DFT (PBE) predicts that tungsten phosphide (WP) (P-6m2) (+2% uniaxial deformation along [11-20], cell otherwise fixed) has an average nearest-neighbor distance ⟨d_NN⟩ of 2.477 Å, a minimum distance from W to its nearest neighbors of 2.477 Å and a largest W–ligand distance in the first coordination shell of 2.486 Å.
DFT-LDA predicts that a two-dimensional structure of MoWTe4 (molybdenum tungsten telluride) (ε_biax = +1.5% in plane) has an average nearest-neighbor distance ⟨d_NN⟩ of 2.705 Å, an out-of-plane distance between the outermost atoms of 3.566 Å, a minimum distance from W to its nearest neighbors of 2.707 Å and a largest W–ligand distance in the first coordination shell of 2.710 Å.